First-principles data

crystal & case & theory & remark & ¹⁷O NMR quadrupolar coupling parameter C_Q [MHz] \\
\hline
indium zinc oxide (amorphous, 1 In per 1 Zn) & O atom (bonded to 1 In and 3 Zn; 2.85 Å from the defect) at an O vacancy holding one H (charge +1; as H on metal; the missing O was bonded to 1 In and 3 Zn; nearest metals Zn at 1.9 Å, Zn at 2.0 Å, Zn at 2.2 Å, In at 2.4 Å and Zn at 3.0 Å) & LAK on r2SCAN geometries & such values missed their lab check; a learned potential made the glass; the sign means little, as η is near 1 & 1.87 \\